Simulation summary

PBEsol ΔSCF on r²SCAN+rVV10 geometries run on hydroxylated m-HfO2(-111) with terminal and bridging OH coverages of 2.3 and 2.3 nm⁻², surface O atom (bonded to Hf, and to Ta of the adsorbate; accepting an H bond from O; level with the adsorbate-free surface's top heavy atom) beside the adsorbed product of the step O-Ta(NtBu)(NEt2)2* + H2O → O-Ta(NtBu)(NEt2)(OH)* + HNEt2 (earlier: Ta(NtBu)(NEt2)3 binds at O-H and loses NEt2 as HNEt2), coverage 0.76 per nm² (remark: its lab check passed, but had no case like this; the product may have lower forms) finished: O 1s BE (vs. E_vac of the adsorbate-free surface, one-point calibration to experiment) = 535.64 eV, O 1s binding energy shift relative to the substrate peak = 0.30 eV